Computed values

HSE06 + SOC run on Al0.375Ga0.625As/In0.375Al0.625As0.125P0.875 on GaAs(001) finished: conduction-band offset (In₀.₃₇₅Al₀.₆₂₅As₀.₁₂₅P₀.₈₇₅ minus Al₀.₃₇₅Ga₀.₆₂₅As) = -0.224 eV, valence-band offset (Al₀.₃₇₅Ga₀.₆₂₅As minus In₀.₃₇₅Al₀.₆₂₅As₀.₁₂₅P₀.₈₇₅) = 0.526 eV, calculated band gap E_g of Al₀.₃₇₅Ga₀.₆₂₅As = 1.812 eV, calculated band gap E_g of In₀.₃₇₅Al₀.₆₂₅As₀.₁₂₅P₀.₈₇₅ = 2.114 eV
HSE06 + SOC run on HgZnTe (Hg fraction 0.0625)/ZnCdSe (Zn fraction 0.1875) heterostructure on InP(001) finished: conduction-band offset (Zn₀.₁₈₇₅Cd₀.₈₁₂₅Se minus Hg₀.₀₆₂₅Zn₀.₉₃₇₅Te) = -1.330 eV, valence-band offset (Hg₀.₀₆₂₅Zn₀.₉₃₇₅Te minus Zn₀.₁₈₇₅Cd₀.₈₁₂₅Se) = 0.977 eV, calculated band gap E_g of Hg₀.₀₆₂₅Zn₀.₉₃₇₅Te = 1.811 eV, calculated band gap E_g of Zn₀.₁₈₇₅Cd₀.₈₁₂₅Se = 1.458 eV
HSE06 + SOC run on InGaP (In fraction 0.4375)/AlGaAs (Al fraction 0.9375) heterostructure on GaAs(110) finished: conduction-band offset (Al₀.₉₃₇₅Ga₀.₀₆₂₅As minus In₀.₄₃₇₅Ga₀.₅₆₂₅P) = -0.025 eV, valence-band offset (In₀.₄₃₇₅Ga₀.₅₆₂₅P minus Al₀.₉₃₇₅Ga₀.₀₆₂₅As) = 0.048 eV, calculated band gap E_g of In₀.₄₃₇₅Ga₀.₅₆₂₅P = 1.942 eV, calculated band gap E_g of Al₀.₉₃₇₅Ga₀.₀₆₂₅As = 1.964 eV
HSE06 + SOC run on InGaAs (In fraction 0.75)/InAlAs (In fraction 0.4375) heterostructure on In₀.₄₃₇₅Al₀.₅₆₂₅As(001) finished: conduction-band offset (In₀.₄₃₇₅Al₀.₅₆₂₅As minus In₀.₇₅Ga₀.₂₅As) = 0.735 eV, valence-band offset (In₀.₇₅Ga₀.₂₅As minus In₀.₄₃₇₅Al₀.₅₆₂₅As) = 0.398 eV, calculated band gap E_g of In₀.₇₅Ga₀.₂₅As = 0.456 eV, calculated band gap E_g of In₀.₄₃₇₅Al₀.₅₆₂₅As = 1.589 eV
a dielectric-dependent hybrid + SOC run on PbZr₀.₇₅Hf₀.₂₅O₃/LaInO₃ heterostructure on LaInO₃(001) (remark: this method failed a lab check: barrier for electrons) finished: conduction-band offset (LaInO₃ minus PbZr₀.₇₅Hf₀.₂₅O₃) = 0.597 eV
a dielectric-dependent hybrid + SOC run on LaGaO3/KTaO3 on LaGaO3(001) (remark: this method failed a lab check: barrier for electrons) finished: conduction-band offset (KTaO₃ minus LaGaO₃) = -2.087 eV
HSE06 + SOC run on In0.4375Ga0.5625As0.3125P0.6875/In0.4375Al0.25Ga0.3125As0.125P0.875 on GaAs(001) finished: conduction-band offset (In₀.₄₃₇₅Al₀.₂₅Ga₀.₃₁₂₅As₀.₁₂₅P₀.₈₇₅ minus In₀.₄₃₇₅Ga₀.₅₆₂₅As₀.₃₁₂₅P₀.₆₈₇₅) = 0.248 eV, valence-band offset (In₀.₄₃₇₅Ga₀.₅₆₂₅As₀.₃₁₂₅P₀.₆₈₇₅ minus In₀.₄₃₇₅Al₀.₂₅Ga₀.₃₁₂₅As₀.₁₂₅P₀.₈₇₅) = 0.294 eV, calculated band gap E_g of In₀.₄₃₇₅Ga₀.₅₆₂₅As₀.₃₁₂₅P₀.₆₈₇₅ = 1.565 eV, calculated band gap E_g of In₀.₄₃₇₅Al₀.₂₅Ga₀.₃₁₂₅As₀.₁₂₅P₀.₈₇₅ = 2.107 eV
HSE06 + SOC run on Si0.09375Ge0.90625/Si on Si(001) finished: conduction-band offset (Si minus Si₀.₀₉₃₇₅Ge₀.₉₀₆₂₅) = -0.343 eV, valence-band offset (Si₀.₀₉₃₇₅Ge₀.₉₀₆₂₅ minus Si) = 0.953 eV, calculated band gap E_g of Si₀.₀₉₃₇₅Ge₀.₉₀₆₂₅ = 0.513 eV, calculated band gap E_g of Si = 1.123 eV
HSE06 + SOC run on AlGaN (Al fraction 0.875)/AlGaN (Al fraction 0.4375) heterostructure on GaN(0001) finished: conduction-band offset (Al₀.₄₃₇₅Ga₀.₅₆₂₅N minus Al₀.₈₇₅Ga₀.₁₂₅N) = -0.605 eV, calculated band gap E_g of Al₀.₈₇₅Ga₀.₁₂₅N = 4.799 eV, calculated band gap E_g of Al₀.₄₃₇₅Ga₀.₅₆₂₅N = 4.003 eV
HSE06 + SOC run on In₀.₀₆₂₅Ga₀.₉₃₇₅As₀.₃₇₅Sb₀.₆₂₅/InAlAs (In fraction 0.0625) heterostructure on InP(001) finished: conduction-band offset (In₀.₀₆₂₅Al₀.₉₃₇₅As minus In₀.₀₆₂₅Ga₀.₉₃₇₅As₀.₃₇₅Sb₀.₆₂₅) = 0.113 eV, valence-band offset (In₀.₀₆₂₅Ga₀.₉₃₇₅As₀.₃₇₅Sb₀.₆₂₅ minus In₀.₀₆₂₅Al₀.₉₃₇₅As) = 0.937 eV, calculated band gap E_g of In₀.₀₆₂₅Ga₀.₉₃₇₅As₀.₃₇₅Sb₀.₆₂₅ = 0.609 eV, calculated band gap E_g of In₀.₀₆₂₅Al₀.₉₃₇₅As = 1.660 eV
HSE06 + SOC run on ZnSSe (Se fraction 0.8125)/MgSTe (Te fraction 0.0625) heterostructure on GaAs(001) finished: conduction-band offset (MgS₀.₉₃₇₅Te₀.₀₆₂₅ minus ZnS₀.₁₈₇₅Se₀.₈₁₂₅) = 0.475 eV, valence-band offset (ZnS₀.₁₈₇₅Se₀.₈₁₂₅ minus MgS₀.₉₃₇₅Te₀.₀₆₂₅) = 0.758 eV, calculated band gap E_g of ZnS₀.₁₈₇₅Se₀.₈₁₂₅ = 2.399 eV, calculated band gap E_g of MgS₀.₉₃₇₅Te₀.₀₆₂₅ = 3.631 eV
HSE06 + SOC run on GaAsSb (Sb fraction 0.5625)/In₀.₀₆₂₅Ga₀.₉₃₇₅As₀.₆₈₇₅Sb₀.₃₁₂₅ heterostructure on InP(110) finished: conduction-band offset (In₀.₀₆₂₅Ga₀.₉₃₇₅As₀.₆₈₇₅Sb₀.₃₁₂₅ minus GaAs₀.₄₃₇₅Sb₀.₅₆₂₅) = -0.276 eV, valence-band offset (GaAs₀.₄₃₇₅Sb₀.₅₆₂₅ minus In₀.₀₆₂₅Ga₀.₉₃₇₅As₀.₆₈₇₅Sb₀.₃₁₂₅) = 0.140 eV, calculated band gap E_g of GaAs₀.₄₃₇₅Sb₀.₅₆₂₅ = 0.695 eV, calculated band gap E_g of In₀.₀₆₂₅Ga₀.₉₃₇₅As₀.₆₈₇₅Sb₀.₃₁₂₅ = 0.559 eV